Compound	Symmetry	System	Theory	Result
wurtzite ZnO	-	H_i–V_Zn pair, charge +1, spin 1, about Cs symmetry, nucleus: Zn with 4 O at 1.94 to 2.01 Å, 2.01 Å from the atom with the most spin, mean of 2 alike, the lower in isotropic coupling's size of 2 such	DD-PBE0 on HSE06 geometries	⁶⁷Zn quadrupolar coupling constant C_Q 17.3 MHz; Voronoi atomic spin population ρ 0.006 electrons
Ga1 In1 O4 Zn1	P2/m	N_O–N_O pair, Ga and Zn ordered in rows, charge +3, spin 1/2, on the O site with 2 Ga and 2 Zn at a mean 1.99 Å and the O site with 1 Ga and 3 In at a mean 2.15 Å, about Cs symmetry, nucleus: Zn with 3 O at 1.92 to 1.94 Å, 3.22 Å from the atom with the most spin, mean of 2 alike	HSE06	⁶⁷Zn quadrupolar coupling constant C_Q 47.4 MHz; asymmetry of the EFG tensor 0.24; Voronoi atomic spin population ρ 0.016 electrons; s-projected spin magnetization within the atom's PAW sphere 0.001 electrons; PAW-sphere p spin population of the atom 0.005 electrons; integrated d spin density inside the atomic PAW sphere 0.004 electrons